- oxygen occupying an arsenic lattice site near the interface of Al2O3 on As-terminated In0.5Ga0.5As(001), 9.4 Å into the In0.5Ga0.5As from interface 2, the lower As-terminated (001) face of In0.5Ga0.5As against Al2O3, at a site bonded to 2 Ga + 2 In: TASK (remark: one site in one model; shallow levels aren't counted) stable charge with the Fermi level at the VBM of In0.5Ga0.5As 1 e, stable charge with the Fermi level at the CBM of In0.5Ga0.5As -1 e